compound; case; functional; remark; result
the gas-phase reaction Al(N(CH3)2)2Cl → Al(N(CH3)2)(CH3N)Cl + CH3; -; a collision-limit estimate on CCSD(T)//PBE0-D3(BJ) with Lindemann falloff; not checked against measurements; log10 of an upper bound on the rate constant in s⁻¹ (300 °C, in 100 Pa of N2) -13.3
gas-phase reaction TaF5(C2H4) → TaF5 + C2H4; -; CCSD(T)//PBE0-D3(BJ); not checked against measurements; bond dissociation enthalpy at 298 K 39.7 kJ/mol
amorphous indium gallium zinc oxide with an atomic ratio of In:Ga:Zn = 1:1:4; "Zn atom (bonded to 4 O; 3.81 Å from the defect) at interstitial H (charge -1; as a hydroxyl; nearest metals Zn at 2.5 Å, In at 2.5 Å, Zn at 2.6 Å, Zn at 2.6 Å and In at 2.7 Å)"; r²SCAN; "not checked against measurements; a learned potential made the glass; it may ionize in a larger cell; metals trap two of the electrons, and in HSE06 such forms are almost never as stable as charge +1; includes a lasting rearrangement of the glass; without the cell's charged background, about 0.2 eV higher per unit of positive charge; with the core hole its sign may differ"; "initial-state Zn 1s binding-energy shift (relative to its element's mean in the defect-free film) 0.36 eV; initial-state Zn 1s binding-energy shift (relative to the same atom without the defect) 0.19 eV"
amorphous Si3N4 with 4.3 NH2 and 4.3 NH per 100 Å² of surface; "reaction [C4H7O2]* + HfCl4 → Cl* + [C4H7O2]HfCl3 at a full inhibitor layer of butanoic acid (bound by nPrCOOH + NH2* → C4H7O2* + NH3; 4.3 per nm²), in-plane cell area 1.16 nm²"; rev-vdW-DF2//r2SCAN+rVV10; "not checked against measurements; its edge-sharing tetrahedra may be unusually reactive; one patch of a glass that a learned potential made; the slab has a lower form"; reaction energy (from the separated reactants to the adsorbed products) 0.65 eV
O in place of one Co atom 4.1 Å below the Al/Co-terminated CoAl(110) surface; O relaxes off the site; rev-vdW-DF2; -; "height of O above the clean surface's top atoms -3.30 Å; displacement of O from the lattice site 1.17 Å; distance from O to the nearest Co 1.94 Å; distance from O to the nearest Al 1.96 Å; Bader charge of O -1.67 e; largest displacement of a host atom 0.28 Å"
the gas-phase reaction Cu(nacnac)2 → Cu(nacnac) + nacnac; nacnac: N,N'-dimethyl-2,4-pentanediiminato; a collision-limit estimate on PBE0-D3(BJ); not checked against measurements; "log10 of an upper bound on the high-pressure rate constant in s⁻¹ (200 °C) -7.2; log10 of an upper bound on the high-pressure rate constant in s⁻¹ (300 °C) -2.2; log10 of an upper bound on the high-pressure rate constant in s⁻¹ (400 °C) 1.3"
O-deficient orthorhombic Pca2_1 Hf0.5Zr0.5O2 with uncompensated vacancies on 3.12% of the O sites; (001) thin film under 0% epitaxial strain, equal biaxial, one Hf16Zr16O62 SQS supercell, single-domain, Cartesian 1 along the longest lattice vector of the polar cell, 3 along +P with fluorite as the zero of polarization; GGA-PBEsol; not checked against measurements; piezoelectric constant d33,f of a clamped film (along its normal) -5.19 pm/V
the gas-phase ion-pair formation e⁻ + Hf(NHMe)4 → Hf(NHMe)3⁺ + NHMe⁻ + e⁻; -; ωB97M-V//ωB97X-D3(BJ); not checked against measurements; thermochemical threshold energy at 0 K 9.34 eV
a shorted capacitor of polar (Pca21) HfO2 (001) between Ag(111) electrodes; 8 cation planes thick, fcc Ag strained to fit the film, abrupt single-domain model, polarization counted from cubic fluorite, planes counted from the interface that the polarization points away from; r2SCAN+rVV10; not checked against measurements; "mean cation Bader charge in cation plane 1 2.59 e; mean cation Bader charge in cation plane 2 2.66 e; mean cation Bader charge in cation plane 3 2.66 e; mean cation Bader charge in cation plane 4 2.66 e; mean cation Bader charge in cation plane 5 2.66 e; mean cation Bader charge in cation plane 6 2.66 e"
Cl-covered Mo(100) at a coverage of 5.1 Cl atoms/nm², starting from the clean surface; removal of one surface atom as Mo(g), 0.79 nm² slab cell; RPBE//r2SCAN+rVV10; "not checked against measurements; a rebuilt layer, which a real surface needn't reach; an upper bound; r2SCAN+rVV10's magnetism here may be an artefact"; removal energy (at the easiest site found, with any ligands taken from the surface) 6.49 eV
amorphous In-Ga oxide (In:Ga = 3:1); O atom (bonded to 2 In and 1 Ga at 1.83 to 2.31 Å), defect-free, quenched sample 1; HSE06 on r2SCAN geometries; "such values missed their lab check; a learned potential made the glass"; quadrupole coupling C_Q of ¹⁷O 4.95 MHz
non-crystalline In-Ga oxide of metal composition In:Ga = 1:1; "O atom (neighbours Ga at 1.86 Å (which has 5 O), In at 2.08 Å (5 O), In at 2.13 Å (6 O), In at 2.48 Å (6 O); 2.78 Å from the defect) at an O vacancy holding two H (charge 0; as two H on metals; the missing O was bonded to 1 In and 2 Ga; nearest metals Ga at 1.8 Å, In at 2.1 Å, Ga at 2.9 Å, Ga at 3.0 Å and Ga at 3.3 Å)"; LAK on r2SCAN geometries; "such values missed their lab check; a learned potential made the glass; includes a lasting rearrangement of the glass"; "quadrupole coupling C_Q of ¹⁷O 2.81 MHz; field-gradient asymmetry η 0.42"
Cl_ads on free-standing monolayer puckered SnS; -; HSE06; such sites, shapes and spins missed their lab check; "net spin moment (charge +1) 0.0 μB; distance from the Cl atom to its nearest neighbour, Sn (charge +1) 2.32 Å; height of the Cl atom above the sheet's outer atomic plane (charge +1) 1.82 Å; Bader charge of the Cl atom (charge +1) -0.55 e; net spin moment (charge 0) 1 μB; distance from the Cl atom to its nearest neighbour, Sn (charge 0) 2.45 Å"
Bi at the coincidence interface of Cu(111) with β-Si3N4(0001); one solute atom per 0.50 nm², matched at 9:1 surface cells, rotated by 0°, Si3N4 strained by -0.3% and -0.3%; GGA-PBEsol; "the same calculation in r2SCAN missed its lab check; an idealized interface, with no sites tried inside the Si3N4; the conductor would break within itself first; the fracture surfaces are metastable"; Rice-Wang change in the work of separation per solute atom (negative if embrittling) (solute on the Cu fracture surface) -2.02 eV
SbBr3 adsorbed on the bare (111) facet of Cu; 1.14 intact molecules per nm²; r2SCAN+rVV10; at best metastable, as a reacted form is lower in r2SCAN+rVV10; "deformation energy of the surface 0.03 eV; deformation energy of the adsorbate 0.38 eV; interaction energy of the deformed adsorbate and surface -1.47 eV; nonlocal dispersion term of the adsorption energy -0.64 eV; zero-point energy change on adsorption -0.01 eV; highest harmonic wavenumber of the adsorbate 171 cm-1"
one Ni atom on free-standing monolayer 1H-WS2 with one W vacancy; at the transition state for passing through; r2SCAN+rVV10; -; "distance from the sheet's mid-plane 0.00 Å; Bader charge of Ni 0.58 e; Hirshfeld moment of Ni 0.00 μB; net spin moment 0 μB; shortest Ni-S distance 2.21 Å; shortest Ni-W distance 2.74 Å"
the reaction Ru(CH3C(CH)CHC(CH2)CH3)(EtCp)* → Ru(EtCp)* + CH3C(CH)CHC(CH2)CH3* on Ru(0001); -; RPBE//rev-vdW-DF2; this method puts whole depositions too far uphill; reaction energy (each species adsorbed separately) -0.49 eV
V_O with added N near the a-Al2O3/a-InGaZn4O7 interface; depth in a-Al2O3 = 5.2 Å, relative to interface 1; HISS; "one site in one model; not checked against measurements"; binding energy (positive if bound) relative to a free N atom (charge 0 before and after) 6.57 eV
the reaction CCHCHCHC* → CHCHC* + CHC* on Al-terminated Al3Ti(110); -; harmonic transition-state theory on rev-vdW-DF2; this method missed its lab check on barriers; "log10 of the forward rate constant in s⁻¹ (200 °C) 0.8; log10 of the forward rate constant in s⁻¹ (300 °C) 2.9; log10 of the forward rate constant in s⁻¹ (400 °C) 4.4; log10 of the backward rate constant in s⁻¹ (300 °C, per site at unit coverages) 5.8"
single Pb adatom on a free-standing pristine 1T-TiS2 monolayer; -; rev-vdW-DF2 on r2SCAN+rVV10 geometries; the same calculation in r2SCAN+rVV10 missed its lab check; "binding energy (at its deepest site, against the free atom, positive if bound) 3.40 eV; energy relative to the free atom (at the transition state for passing through) 1.34 eV"
dissociation of gaseous GeCl3(OCH2CF3) into GeCl3 and OCH2CF3; -; ωB97M-V//ωB97X-D3(BJ); not checked against measurements; bond dissociation energy at 0 K 3.61 eV
Ni(acac)2/SiH2Cl2 thermal ALD process for NiSi on NiSi(111) with mixed Ni/Si termination; doses: 10 Pa for 2 s then 100 Pa for 10 s, with 5 s purges, acac: acetylacetonate; a mean-field microkinetic model on RPBE//rev-vdW-DF2 (worse than guessing on published processes); "this model missed its lab check; growth from the precursor alone may be false; the model has no sink for the precursor's carbon, so any that stays limits growth; some by-products' volatility is assumed; saturation is unsure, as dense layers rebuild the surface; no growth of NiSi; that may be false, as this functional puts deposition too far uphill"; "net Ni growth per cycle (400 °C) 0.00 atoms/nm²; net Si growth per cycle (400 °C) 0.00 atoms/nm²"
4H-SiC; pair made of H in an interstitial position and O in an interstitial position, 4H polytype, charge +1, Cs symmetry, local vibrational mode: the 3rd highest of 7, mainly a stretch of C-O; r²SCAN; -; "isotope shift of the harmonic wavenumber (¹⁸O in place of ¹⁶O at the defect's O) -25.3 cm-1; isotope shift of the harmonic wavenumber (¹³C in place of ¹²C at a C 1.09 Å from the defect's H) -25.3 cm-1"
GaN; substitutional Cr impurity at the Ga site; r²SCAN; -; "distance from the Cr atom to its nearest neighbour, N (charge 0) 1.95 Å; displacement of the Cr atom from the lattice site (charge 0) 0.06 Å"